Simulation summary

Task: estimate the r2SCAN meta-GGA result for tetragonal LiClF [I4/mmm, #139].
Answer: calculated band gap 1.56 eV

Q: What does r2SCAN meta-GGA give for tetragonal K$_2$SrSnS$_4$ [I-42m, #121] (-1.5% biaxial strain parallel to (001))?
A: The calculated band gap is 2.86 eV.

Q: What does evGW@r²SCAN give for ScSiSe3 [R-3]?
A: The calculated band gap is 2.98 eV.

Q: What does r²SCAN+SOC give for orthorhombic Ba$_6$SiGeO$_2$ [Imm2, #44] (at 2 gigapascals)?
A: The calculated band gap is 0.17 eV.